hybrid DFT (HSE06) gives the point defect Mg_Si in 4H-SiC (4H polytype, charge -1, spin 1/2, on the quasi-cubic site of Si, about Cs symmetry, nucleus: C with 4 Si at 1.87 to 1.90 Å, 6.4 Å from the atom with the most spin, mean of 2 alike) a smallest-magnitude principal component of the carbon-13 HFC tensor of -0.55 MHz, a ¹³C hyperfine tensor eigenvalue with the second-largest absolute value of -0.56 MHz, a largest-magnitude principal component of the carbon-13 HFC tensor of 7.34 MHz and a core contribution to A_iso(¹³C) of -2.96 MHz.
hybrid DFT (HSE06) predicts that the point defect Cr_C in diamond (C) (charge -1, spin 1/2, about D2d symmetry, nucleus: C with 4 C at 1.50 to 1.56 Å, 2.56 Å from the atom with the most spin, mean of 4 alike) has a smallest-magnitude principal component of the carbon-13 HFC tensor of 27.7 MHz, a ¹³C hyperfine tensor eigenvalue with the second-largest absolute value of 28.0 MHz, a largest-magnitude principal component of the carbon-13 HFC tensor of 34.0 MHz and a core contribution to A_iso(¹³C) of -1.04 MHz.